Simulation summary

- glassy GeS<sub>2</sub>, reaction Ge-S + H2 → Ge-H + H-S of one molecule with one Ge-S bond, at one 2.33 Å bond picked for a low transition state, with the attacked Ge bonded to 4 S, and the leaving S to 3 Ge at angles of 76° and 81° to the bond: r2SCAN on r2SCAN+rVV10 geometries (remark: not checked against measurements; a learned potential made the glass) energy of the pre-reaction complex relative to the gas-phase molecule and the bare glass 0.04 eV
- glassy TiO<sub>2</sub>, reaction Ti-O + CH3OH → Ti-OCH3 + H-O of one molecule with one Ti-O bond, at one 1.84 Å bond picked for a low transition state, with the attacked Ti bonded to 6 O, and the leaving O to 2 Ti at an angle of 101° to the bond: r2SCAN+rVV10 (remark: not checked against measurements; a learned potential made the glass; other bonds change too; the search is unsure in glasses with a metal; includes a lasting rearrangement of the glass) energy of the pre-reaction complex relative to the gas-phase molecule and the bare glass -0.11 eV
- amorphous Si4O5N2, reaction Si-O + HBr → Si-Br + H-O of one molecule with one Si-O bond, at one 1.61 Å bond picked as typical, with the attacked Si bonded to 3 O and 1 N, and the leaving O to 2 Si at an angle of 149° to the bond: rev-vdW-DF2 on r2SCAN+rVV10 geometries (remark: not checked against measurements; a learned potential made the glass) energy of the pre-reaction complex relative to the gas-phase molecule and the bare glass 1.49 eV
- glassy WO<sub>3</sub>, reaction W-O + HF → W-F + H-O of one molecule with one W-O bond, at one 1.71 Å bond picked for a low transition state, with the attacked W bonded to 5 O, and the leaving O to 1 W: rev-vdW-DF2 on r2SCAN+rVV10 geometries (remark: not checked against measurements; a learned potential made the glass; its cells are open ones, with large voids; the search is unsure in glasses with a metal) energy of the pre-reaction complex relative to the gas-phase molecule and the bare glass -0.41 eV
- amorphous La2Si2O7, reaction Si-O + NH3 → Si-NH2 + H-O of one molecule with one Si-O bond, at one 1.71 Å bond picked as typical, with the attacked Si bonded to 4 O, and the leaving O to 2 Si and 1 La at angles of 88° and 127° to the bond: r2SCAN on r2SCAN+rVV10 geometries (remark: not checked against measurements; a learned potential made the glass; other bonds change too; the search is unsure in glasses with a metal; includes a lasting rearrangement of the glass) energy of the pre-reaction complex relative to the gas-phase molecule and the bare glass 0.79 eV
- hydrogenated amorphous silicon carbide (SiC:H) with 42% H (modelled as Si40C44H60), reaction Si-H + H2S → Si-SH + H2 of one molecule with one Si-H bond, at one 1.5 Å bond picked for a low transition state, with the attacked Si bonded to 1 H and 3 C, and the leaving H to 1 Si: r2SCAN+rVV10 (remark: not checked against measurements; the glass is a bond-switching model) energy of the pre-reaction complex relative to the gas-phase molecule and the bare glass -0.05 eV
- amorphous Ta3N5, reaction Ta-N + H2 → Ta-H + H-N of one molecule with one Ta-N bond, at one 2.2 Å bond picked for a low transition state and for a low product, with the attacked Ta bonded to 6 N, and the leaving N to 3 Ta at angles of 94° and 172° to the bond: PBE0-D3(BJ) on r2SCAN+rVV10 geometries (remark: not checked against measurements; a learned potential made the glass; the search is unsure in glasses with a metal) energy of the pre-reaction complex relative to the gas-phase molecule and the bare glass 0.26 eV
- normal-density amorphous SiO<sub>2</sub> generated by bond switching, reaction Si-O + HBr → Si-Br + H-O of one molecule with one Si-O bond, at one 1.62 Å bond picked for a low transition state, with the attacked Si bonded to 4 O, and the leaving O to 2 Si at an angle of 122° to the bond: rev-vdW-DF2 on r2SCAN+rVV10 geometries (remark: not checked against measurements; the glass is a bond-switching model) energy of the pre-reaction complex relative to the gas-phase molecule and the bare glass 0.29 eV
- amorphous Y2O3, reaction Y-O + H2 → Y-H + H-O of one molecule with one Y-O bond, at one 2.28 Å bond picked for a low product, with the attacked Y bonded to 6 O, and the leaving O to 4 Y at angles of 89°, 100° and 134° to the bond: r2SCAN on r2SCAN+rVV10 geometries (remark: not checked against measurements; a learned potential made the glass; the search is unsure in glasses with a metal) energy of the pre-reaction complex relative to the gas-phase molecule and the bare glass 0.37 eV
- amorphous Zn2SiO4, reaction Zn-O + H2 → Zn-H + H-O of one molecule with one Zn-O bond, at one 1.87 Å bond picked as typical, with the attacked Zn bonded to 4 O, and the leaving O to 1 Si and 2 Zn at angles of 111° and 127° to the bond: PBE0-D3(BJ) on r2SCAN+rVV10 geometries (remark: not checked against measurements; a learned potential made the glass; the search is unsure in glasses with a metal) energy of the pre-reaction complex relative to the gas-phase molecule and the bare glass -0.11 eV
- amorphous Si<sub>40</sub>O<sub>70</sub> cell representing SiOₓ at x = 1.75, reaction Si-Si + HBr → Si-Br + H-Si of one molecule with one Si-Si bond, at one 2.37 Å bond picked for a low transition state, with the attacked Si bonded to 3 O and 1 Si, and the leaving Si to 3 O and 1 Si at angles of 107°, 110° and 112° to the bond: r2SCAN+rVV10 (remark: not checked against measurements; the glass is a bond-switching model) energy of the pre-reaction complex relative to the gas-phase molecule and the bare glass -0.18 eV
- a-Si:H with 10 at.% H (H<sub>12</sub>Si<sub>108</sub> model), reaction Si-Si + H2S → Si-SH + H-Si of one molecule with one Si-Si bond, at one 2.39 Å bond picked for a low transition state, with the attacked Si bonded to 4 Si, and the leaving Si to 4 Si at angles of 94°, 120° and 124° to the bond: rev-vdW-DF2 on r2SCAN+rVV10 geometries (remark: not checked against measurements; a learned potential made the glass; some cells of the glass have a lower form) energy of the pre-reaction complex relative to the gas-phase molecule and the bare glass -0.05 eV